Computed values

1. amorphous SiO2 with 4.1 OH per nm², reaction O-H* + O-As(NMe2)2* → (O)2As(NMe2)* + HNMe2 (later ligand exchange; following O-H* + As(NMe2)3 → O-As(NMe2)2* + HNMe2; the grafted As is bonded to one O of the surface), 1.45 nm² cell: r2SCAN+rVV10 (remark: one patch of a glass that a learned potential made; the saddle covers only part of the step; so low a frequency is only rough) lower bound on the transition state's imaginary frequency 73 cm-1